{"compound": "monoclinic TaVO5", "space_group": "P21/m", "system": "(010) in-plane biaxial strain of -1.5%", "method": "r2SCAN", "unit-cell parameter a [Å]": 3.858, "lattice parameter b [Å]": 3.765, "c [Å]": 12.21, "crystal density [g/cm3]": 5.839, "average nearest-neighbor distance ⟨d_NN⟩ [Å]": 1.806, "shortest bond length from Ta to its first coordination sphere [Å]": 1.891}
{"compound": "monoclinic Ti3N2O3", "space_group": "Cm", "system": "(010) in-plane biaxial strain of +1%", "method": "r2SCAN", "unit-cell parameter a [Å]": 9.802, "lattice parameter b [Å]": 3.800, "c [Å]": 9.943, "crystal density [g/cm3]": 3.939, "average nearest-neighbor distance ⟨d_NN⟩ [Å]": 1.941, "shortest bond length from N to its first coordination sphere [Å]": 1.968}
{"compound": "tetragonal W2CrAlN2", "space_group": "P4mm", "system": "(001) in-plane biaxial strain of -1%", "method": "PBEsol", "unit-cell parameter a [Å]": 2.861, "c [Å]": 8.143, "crystal density [g/cm3]": 11.83, "average nearest-neighbor distance ⟨d_NN⟩ [Å]": 2.157, "shortest bond length from W to its first coordination sphere [Å]": 2.051, "longest W–X distance (X = first-shell neighbor) [Å]": 2.218}
{"compound": "orthorhombic ordered Zr0.5Ti4.5Ge3", "space_group": "Amm2", "system": "at a pressure of 9 GPa", "method": "r2SCAN", "unit-cell parameter a [Å]": 5.113, "lattice parameter b [Å]": 13.12, "c [Å]": 7.380, "crystal density [g/cm3]": 6.423, "average nearest-neighbor distance ⟨d_NN⟩ [Å]": 2.554, "shortest bond length from Ge to its first coordination sphere [Å]": 2.530}
{"compound": "monoclinic TiTa4VC4", "space_group": "C2/m", "system": "(001) in-plane biaxial strain of +1%", "method": "PBEsol", "unit-cell parameter a [Å]": 14.74, "lattice parameter b [Å]": 3.114, "c [Å]": 5.313, "crystal density [g/cm3]": 11.96, "average nearest-neighbor distance ⟨d_NN⟩ [Å]": 2.142, "shortest bond length from Ti to its first coordination sphere [Å]": 2.166}
{"compound": "rhombohedral ordered In0.25Al0.75As", "space_group": "R3m", "system": "(0001) in-plane biaxial strain of +1.6%", "method": "PBE", "unit-cell parameter a [Å]": 4.197, "c [Å]": 40.22, "crystal density [g/cm3]": 4.023, "average nearest-neighbor distance ⟨d_NN⟩ [Å]": 2.506, "shortest bond length from In to its first coordination sphere [Å]": 2.619, "longest In–X distance (X = first-shell neighbor) [Å]": 2.674}
{"compound": "monoclinic In2GaAl3N6", "space_group": "Cm", "method": "PBEsol", "unit-cell parameter a [Å]": 12.03, "lattice parameter b [Å]": 3.245, "c [Å]": 7.710, "crystal density [g/cm3]": 5.296, "average nearest-neighbor distance ⟨d_NN⟩ [Å]": 1.939, "interaxial angle β in the conventional cell [degrees]": 104.7}
{"compound": "orthorhombic ordered Zr0.5Ti0.5WSi2", "space_group": "Pmm2", "system": "(100) in-plane biaxial strain of +1%", "method": "LDA", "unit-cell parameter a [Å]": 2.946, "lattice parameter b [Å]": 8.036, "c [Å]": 5.179, "crystal density [g/cm3]": 8.386, "average nearest-neighbor distance ⟨d_NN⟩ [Å]": 2.586, "shortest bond length from Zr to its first coordination sphere [Å]": 2.737}